Calculated properties

SiO2(101) (α-cristobalite, 4.9 single silanols/nm²), reaction Y-O-H* + ZnEt2 → Y-O-ZnEt* + C2H6 (next cycle's ligand exchange; following O-H* + YCp3 → O-Y(C5H5)2* + CpH and then O-Y(C5H5)2* + H2O → O-Y(C5H5)(OH)* + CpH and then O-Y(C5H5)(OH)* + H2O → O-Y(OH)2* + CpH; the grafted Y is bonded to three O and one OH of the surface), 1.63 nm² supercell | HSE06-D3(BJ)//r²SCAN+rVV10 (remark: a surface group had already gained or lost an atom, unlike in the equation; the reference surface relaxed to a lower form; the starting fragment isn't quite the equation's) | calculated band gap of the thin slab before the reaction step (surface states included) 6.48 eV | energy of the slab's highest occupied state with respect to vacuum prior to reaction -7.60 eV | pre-reaction slab LUMO (vs. vacuum) -1.12 eV | calculated thin-slab Eg at the TS including surface states 4.61 eV | calculated band gap of the thin slab after the reaction step (surface states included, any gas-phase product removed) 5.65 eV | highest occupied level of the slab relative to the vacuum level after the reaction and removal of any gaseous product -6.93 eV
Si(111), with one Br on each top Si atom, etch step (*Si)3SiBr + MeOH(g) → (*Si)3Si(OCH3) + HBr(g) (MeOH replacing Br), 1.15 nm² cell | r²SCAN+rVV10 (remark: its k-points omit Γ, so the gap may be too wide) | calculated initial thin-slab band gap including surface states 1.28 eV | calculated Eg of the thin slab at the TS, surface states included 1.34 eV | calculated band gap Eg of the thin slab after reaction (surface states included, any gas-phase product removed) 1.30 eV
Ge(111) with a single hydrogen atom chemisorbed on each first-layer germanium atom, etch step (*Ge)2GeH2 + H(g) → (*Ge)GeH3 + *Ge• (H• breaking the Ge-Ge back bond; once the site has reacted with 1 H2), 1.25 nm² surface cell | r²SCAN+rVV10 (remark: includes the relief of any strain from the step before; its k-points omit Γ, so the gap may be too wide) | calculated electronic gap of the thin slab model with surface-bound products, counting surface states 0.42 eV
a-Si2N2O slab carrying 1.7 NH2, 3.4 OH and 3.4 NH per nm² of surface, etch step (*N)(*O)2Si(NH2) + HF(g) + H2O(g) → (*O)2SiF(NH2) + *NH + H2O(g) (HF breaking the Si-N back bond, with H2O as the proton's relay), fourfold-coordinated Si, initially 1.63/1.64 Å from its O neighbors and 1.71/1.72 Å from its N neighbors, 1.72 Å bond dissociates, 1.18 nm² simulation cell | r²SCAN+rVV10 (remark: its edge-sharing tetrahedra may be unusually reactive; one patch of a glass that a learned potential made; one site of one small amorphous model; the surface is metastable, as it has a lower form) | calculated band gap Eg of the thin slab after reaction (surface states included, any gas-phase product removed) 4.43 eV